1. TiNi6P (P4/mmm): MACE-MPA-0 (machine-learned potential) bulk modulus 185 GPa
2. monoclinic Au1 Br2 Cl1 Cs2 Rb2 (P2/m): DFT (LDA) (remark: doubtful) mean electron mass 0.56 m_e
3. orthorhombic Cr3 Ru1 (Cmcm): DFT-r2SCAN (remark: doubtful: it includes the strain energy of another functional's geometry) energy of formation 0.2 eV/atom
4. Mg4Sn2STe5 (P3m1): MACE-MPA-0 (machine-learned potential) (remark: without LO-TO splitting) top optical phonon 239 cm-1